{"formula": "alpha-SrSi2", "xc": "r2SCAN", "GH [GPa]": 35.13, "modulus of elasticity (Hill average) [GPa]": 88.94, "elastic modulus C11 [GPa]": 90.47, "elastic modulus C12 [GPa]": 49.69, "elastic modulus C44 [GPa]": 50.57, "Voigt-Reuss-Hill Poisson ratio ν_VRH": 0.266}
{"formula": "CuInSe2", "sg": "P3m1", "xc": "PBE", "cell parameter a [Å]": 4.147, "c [Å]": 6.845, "volumetric mass density [g/cm³]": 5.479, "mean NN distance [Å]": 2.504, "observed": "CuInSe2 (I-42d): density 5.75 g/cm³"}
{"formula": "InTlTe", "sg": "Pnma", "case": "on the lattice of AgTlTe", "xc": "HSE06", "calculated band gap [eV]": 0.00}
{"formula": "In8TeSSe6", "sg": "R3m", "case": "-3% biaxial strain in the (0001) plane, other dimensions held", "xc": "PBE+D3(BJ)", "minimum optical phonon frequency ω_min at the Γ point (imaginary modes negative) [cm⁻¹]": 38.45}
{"formula": "WMo2VSeO7", "sg": "Cm", "xc": "PBE+D3(BJ)", "avg. NN distance at the Se site (3 neighbors) [Å]": 2.534}
{"formula": "TaTi4N5", "sg": "P-6m2", "xc": "PET-OMat-S (machine-learned potential)", "average volume per atom [Å^3/atom]": 10.1}
{"formula": "Mg2ZnO3", "sg": "P-3m1", "case": "(0001) biaxial strain, ε = -0.8%", "xc": "HSE06@PBE", "calculated band gap [eV]": 5.04}
{"formula": "beta-tridymite SiO2", "case": "+1.2% uniaxial deformation along [11-20]", "xc": "PBE0@PBE", "calculated band gap [eV]": 7.96, "observed": "unstrained SiO2 (quartz, P3121): band gap 9.0 eV (approximate)"}
{"formula": "LuGaO3", "sg": "P6_3/mmc", "case": "(0001) biaxial strain, ε = +0.5%", "xc": "PBEsol+D3(BJ)", "elastic strain energy [meV per atom]": 0.416, "⟨σ∥⟩ (tension positive) [GPa]": 1.106}
{"formula": "Nb4AsP3", "sg": "C2", "case": "(010) biaxial strain, ε = +1%", "xc": "PET-MAD-S 1.6 (machine-learned potential)", "average volume per atom [Å^3/atom]": 16.6}
{"formula": "Sn3C5", "sg": "P-43m", "xc": "PBE", "calculated band gap [eV]": 0.00}
{"formula": "InGaO3", "sg": "R3c", "xc": "LDA", "remark": "doubtful: it includes the strain energy of another functional's geometry", "heat of formation [eV atom⁻¹]": -1.99}
{"formula": "YInN2", "sg": "P4/mmm", "xc": "r2SCAN", "remark": "doubtful: it includes the strain energy of another functional's geometry", "relative energy E_rel (reference: Cmmm ordering) [meV per atom]": 32.15}
{"formula": "KAu3O2", "sg": "P-3m1", "xc": "PBE", "elastic modulus C44 [GPa]": 0.28}
{"formula": "Sn3SiSe8", "sg": "P-3m1", "case": "-0.75% biaxial strain in the (0001) plane", "xc": "LDA", "calculated band gap [eV]": 0.18}
{"formula": "In3GaTe2Se2", "sg": "P3m1", "case": "-0.5% uniaxial deformation along [1-100]", "xc": "PBE+D3(BJ)", "remark": "doubtful: the gap is so narrow that the bands may be inverted", "reciprocal of the direction-averaged inverse hole effective mass [mₑ]": 0.073}